Task: estimate the PBEsol ΔSCF on r²SCAN+rVV10 geometries result for an N atom (bonded to 2 C and Zr; accepting an H bond from O; one of 2 alike) of intact adsorbed ZrCp(NMe2)3 on hydroxylated (-111) face of monoclinic-phase HfO₂ bearing 2.3 terminal and 2.3 bridging OH groups per square nanometer (adsorbed at a surface density of 0.76 × 10¹⁴ per cm²) (remark: not checked against measurements).
Answer: N 1s XPS peak shift on the binding-energy scale, referenced to the N site bonded to 2 C and Zr in the gas-phase ZrCp(NMe2)3 precursor 0.21 eV

Task: estimate the PBEsol ΔSCF on r²SCAN+rVV10 geometries result for an N atom (in C8H25MoN4; bonded to 2 C and Mo; N-C 1.45 Å, N-Mo 2.02 Å) of reacted Mo(NMe2)4 (turned into C8H25MoN4 (with H from the slab, on Ru)) on Ru(0001) with 1 ML of H in fcc sites (adsorbed at a surface density of 0.99 × 10¹⁴ per cm²) (remark: not checked against measurements; other products may be lower).
Answer: core-level N 1s binding-energy shift (relative to N bonded to 2 C and Mo in gaseous Mo(NMe2)4, after adding the adsorbate-free surface's work function) -0.42 eV